{"compound": "tetragonal ZrO₂:Ti (P42/nmc, Ti at 6.25% of cations)", "system": "polar-phase (111) in-plane lattice, ε_∥ = -2%, this phase in its lowest-energy epitaxial orientation, single quasirandom Zr₃₀Ti₂O₆₄ supercell", "method": "LDA", "remark": "not checked against measurements", "direction-averaged optical permittivity": 5.63}
{"compound": "polar orthorhombic ZrO₂ whose cation sites are 3.12% Al and 3.12% Gd, with 1.56% of the O sites vacant to compensate", "system": "zero stress, one Zr₃₀AlGdO₆₃ special quasirandom structure (SQS)", "method": "r²SCAN+rVV10", "remark": "not checked against measurements", "direction-averaged optical permittivity": 4.94}
{"compound": "monoclinic P21/c Hf₀.₅Zr₀.₅O₂ with 3.12% cation-site Ca doping and 1.56% of O sites vacant for charge compensation", "system": "zero stress, one Zr₁₆Hf₁₅CaO₆₃ special quasirandom structure (SQS)", "method": "r²SCAN+rVV10", "remark": "not checked against measurements", "direction-averaged optical permittivity": 4.67}
{"compound": "tetragonal (P42/nmc) Hf0.5Zr0.5O2 with Ba on 3.12% of the cation sites and compensating vacancies on 1.56% of the O sites", "system": "stress-free, one quasi-random Zr16Hf15BaO63 cell", "method": "r²SCAN+rVV10", "remark": "not checked against measurements; the tetragonal cell is distorted, and is tetragonal only on average", "direction-averaged optical permittivity": 4.91}